First-principles data

Task: estimate the r²SCAN result for one carbon atom introduced into the amorphous Ru80P20 structure (one cell, lowest-energy site, Ru neighbor distances 2.06, 2.07, 2.07, 2.11, 2.19, 2.20 Å) (remark: a learned potential made the glass).
Answer: vibrational frequency of C in the fixed host (lowest of three modes) 434 cm⁻¹, vibrational frequency of C in the fixed host (middle of three modes) 513 cm⁻¹ and vibrational frequency of C in the fixed host (highest of three modes) 553 cm⁻¹